Calculated properties

Q: What does DFT-PBEsol give for Sn₅SiGe₆ (#156) (biaxial ε∥ = -2%, (112̄0) plane)?
A: The unit-cell parameter a is 4.214 Å, the lattice parameter c is 20.42 Å, the calculated density is 5.498 g cm⁻³, the mean nearest-neighbor separation is 2.507 Å, the minimum first-shell distance around Sn is 2.592 Å and the maximum first-shell Sn–neighbour separation r_max is 2.783 Å.

Q: What does DFT-PBEsol give for LuScSi2O7 (C2) (+3% biaxial strain in the (001) plane)?
A: The unit-cell parameter a is 6.793 Å, the lattice constant b is 8.875 Å, the lattice parameter c is 4.571 Å, the calculated density is 4.801 g cm⁻³, the mean nearest-neighbor separation is 1.734 Å and the minimum first-shell distance around Si is 1.641 Å.

Task: estimate the DFT-PBE result for ordered Sn₀.₅Si₀.₅Pb₂ (#156) (at 4.5 GPa).
Answer: unit-cell parameter a 4.517 Å, lattice parameter c 23.17 Å, calculated density 7.915 g cm⁻³, mean nearest-neighbor separation 2.762 Å, minimum first-shell distance around Sn 2.692 Å and maximum first-shell Sn–neighbour separation r_max 2.897 Å

When unstrained ZnGeAs2 (chalcopyrite, I-42d) is measured, a = 5.672, c = 11.153 Å (298 K) and the density is 5.32 g/cm³.
Task: estimate the DFT (r2SCAN) result for chalcopyrite zinc germanium diarsenide (biaxial ε∥ = +3%, (001) plane).
Answer: unit-cell parameter a 5.844 Å, lattice parameter c 10.89 Å, calculated density 5.142 g cm⁻³, mean nearest-neighbor separation 2.468 Å, minimum first-shell distance around Ge 2.462 Å and maximum first-shell Ge–neighbour separation r_max 2.462 Å

Task: estimate the DFT (r2SCAN) result for ordered In₀.₂₅Ga₀.₂₅Al₀.₅As₀.₅Sb₀.₅ (#6) (biaxial ε∥ = +2.4%, (001) plane).
Answer: unit-cell parameter a 7.554 Å, lattice constant b 4.360 Å, lattice parameter c 7.348 Å, calculated density 4.611 g cm⁻³, mean nearest-neighbor separation 2.585 Å and minimum first-shell distance around Al 2.491 Å

Q: What does DFT-PBE give for yttrium scandium nitride (YSc₂N₃) (#12) (biaxial ε∥ = +1.5%, (001) plane)?
A: The unit-cell parameter a is 5.785 Å, the lattice constant b is 10.02 Å, the lattice parameter c is 5.668 Å, the calculated density is 4.745 g cm⁻³, the mean nearest-neighbor separation is 2.302 Å and the minimum first-shell distance around Y is 2.394 Å.

Q: What does PBE+D3(BJ) give for ZrPtS₂Se₂ (#156)?
A: The unit-cell parameter a is 3.674 Å, the lattice parameter c is 11.22 Å, the calculated density is 6.434 g cm⁻³, the mean nearest-neighbor separation is 2.535 Å, the minimum first-shell distance around Pt is 2.505 Å and the maximum first-shell Pt–neighbour separation r_max is 2.509 Å.

Q: What does DFT-PBEsol give for gallium aluminum phosphide (Ga₅AlP₆) (#8) (biaxial ε∥ = -1%, (001) plane)?
A: The unit-cell parameter a is 6.598 Å, the lattice constant b is 11.43 Å, the lattice parameter c is 6.687 Å, the calculated density is 3.916 g cm⁻³, the mean nearest-neighbor separation is 2.340 Å and the minimum first-shell distance around Ga is 2.339 Å.